Computed values

r²SCAN run on monoclinic Fe2Ni3 (C2/m, No. 12) finished: elongation ratio of the Wulff shape = 1.02, flatness of the equilibrium crystal shape = 1.01, ⟨γ⟩_Wulff = 2.322 J m-2, energy of formation for a particle 5 nanometres in size = 0.131 eV/atom, sphericity Ψ of the equilibrium particle shape = 0.94
r²SCAN run on trechmannite AgAsS2, (10-11)-oriented surface finished: surface energy per unit area = 0.18 J m-2
a hydrogen-like model (on r2SCAN+rVV10's band mass) run on monoclinic Cd2HgTe3 (Cc, No. 9), point defect F_i (remark: a hydrogen-like estimate) finished: acceptor ionization energy = 0.03 eV, depth of the deepest CTL from the closest band edge = 0.03 eV
DD-r2SCANH with spin-orbit coupling run on defect chalcopyrite ZnGa2S4 (I-4) finished: DD-r²SCANH Eg(min. direct) − Eg(fundamental) = 0.00 eV